Calculated properties

Calculations on cubic perovskite MoPbO3 (Pm-3m) with DFT (r2SCAN) yield a lowest optical phonon frequency at Γ (imaginary shown as negative) of 32.21 1/cm. With PBE+U, we obtain for Fe5B3O9F (Cm) an average volume per atom of 10.7 Å³ per atom. Calculations on violarite (Ni2FeS4) (Fd-3m) (under biaxial strain of -0.5% in the (110) plane) with DFT (PBEsol) yield an electronic density of states near the Fermi level (within about 0.4 eV) of 0.540 states/eV per atom, a total energy per atom referenced to zero strain of 0.524 meV atom⁻¹ and a mean in-plane normal stress in the tension-positive convention of -1.066 GPa. Calculations on NiCoF4 (Cmmm) with SevenNet-0 (machine-learned potential) yield an average volume per atom of 11.8 Å³ per atom.